Simulation summary

Formula & Case & Method & Remark & Result \\
\hline
amorphous Ga-Zn mixed oxide with a molar Ga-to-Zn ratio of 5:1 & Ga atom (neighbours O at 1.82, 1.84, 1.89 and 1.90 Å; nearest metal Ga at 3.06 Å; 2.35 Å from the defect) at interstitial H (charge +1; as a hydroxyl; nearest metals Ga at 2.4 Å, Ga at 2.5 Å, Ga at 2.7 Å, Ga at 3.1 Å and Ga at 3.4 Å) & HSE06 on r2SCAN geometries & such values missed their lab check; a learned potential made the glass; includes a lasting rearrangement of the glass & ⁷¹Ga quadrupole coupling C_Q (eQV_zz/h) 17.1 MHz; asymmetry η$_{Q}$ of the quadrupole coupling tensor 0.81 \\
amorphous In-Ga mixed oxide with a molar In-to-Ga ratio of 1:5 & Ga atom (bonded to 4 O at 1.77 to 1.88 Å), no defects, quench #4 & r2SCAN with semicore states & such values missed their lab check; a learned potential made the glass & ⁷¹Ga quadrupole coupling C_Q (eQV_zz/h) -18.1 MHz \\